r²SCAN on r²SCAN+rVV10 geometries run on substrate-free HfO2 film 6 cation layers thick, cut parallel to the (101) plane of the tetragonal P42/nmc crystal, indexed on a 3.6 × 3.6 × 5.2 Å cell, with 2 H2O taken up on each face, doped with 1 La for Hf and 1 interstitial H per 45 Å² cell, dopants in the middle layers (remark: not checked against measurements; sensitive to the arrangement of H; its sign can depend on which middle layer the dopants took) finished: change in vacuum level difference upon doping (initially higher-E_vac face minus initially lower-E_vac face) = 0.78 eV
GGA-PBEsol run on single Zn adatom on the Hf(0001) surface finished: nearest-neighbor Hf distance at the lowest-energy site = 2.77 angstrom, vertical adatom height in the most favourable adsorption site, referenced to the clean surface's outermost atom = 2.03 angstrom, absolute value of the Hirshfeld-projected spin moment on the adatom, most stable site = 0.00 μB, energy in the hcp hollow less that in the fcc hollow = -0.137 eV